Simulation summary

At the DFT (LDA) level, Rb5H4Cl(001) surface (space group No. 139) (12.4 Å film) shows an electron affinity of 1.26 eV.
According to PBE+D3(BJ), the neutral tungsten vacancy (V_W) (site 2 of 4) in W2S3Se (space group No. 156) (36-atom cell, from the pure elements) has a formation energy of 5.34 eV.
According to DFT (PBEsol), RuNiGe2 (space group No. 4) has a formation energy of -0.34 eV/atom.
According to DFT (PBE), GeBiSbTe4 (space group No. 3) has a lattice constant a of 7.421 Å, a lattice constant b of 9.201 Å, a lattice constant c of 7.422 Å, a density of 6.346 g/cm³, a mean distance to the nearest neighbour of 2.887 Å and a β of the conventional cell of 109.3 °.
According to PET-OMat-S (machine-learned potential), Si substituting for As (site 4 of 6) in InGa2Al3As6 (space group P1) (1 in 12) has a substitution energy of 1.35 eV.
According to PBE0@PBE, a two-dimensional structure of Ge2Bi2Se5 (space group No. 164) (1 layer) has an ionization energy of 6.02 eV.
At the DFT (LDA) level, Cu3Au-type Au3Li shows a theoretical band gap of 0.00 eV.
According to DFT (PBEsol), SnGeSb2(110) surface (space group No. 122) (11.5 Å film) has a theoretical band gap of 0.00 eV.
At the DFT (PBEsol) level, O substituting for N (next to 1 Ge and 2 Si) in GeSi5N8 (space group I-4) (1 in 16) shows a lattice constant a of 6.516 Å, a lattice constant c of 6.615 Å, a mean distance from the doped site to its 3 nearest neighbours of 1.879 Å and a change in volume per atom of 1.522 %.
At the DFT (PBE) level, CsKAgInCl6 (space group No. 216) (remark: doubtful: it includes the strain energy of another functional's geometry) shows an energy of mixing from Cs2AgInCl6 and K2AgInCl6 in the Fm-3m structure of 1.280 meV/atom.
According to DFT (PBE), LiInTe2(11-20) surface (space group No. 156) (9.2 Å film) has an ionization energy of 5.48 eV.
According to DFT (PBE), O substituting for N (next to 4 Hf, 1 Ti and 1 Zr) in Hf2ZrTi2N5 (space group I4/mmm) (10% O) has a density of states within about 0.4 eV of the Fermi level of 0.387 states/eV per atom.